DFT results

Si1 Ta1 V1 [P-62m, hexagonal]
functional: hybrid DFT (HSE06)
density of states within about 0.4 eV of the Fermi level: 0.176 states/eV per atom
spin polarisation near the Fermi level: -18.92 %
largest spin moment on one atom: 1.546 μB